Calculated properties

compound & method & remark & total energy with respect to the body-centered cubic phase [meV per atom] \\
\hline
ω-Ta & r²SCAN & doubtful: it includes the strain energy of another functional's geometry & 241.0 \\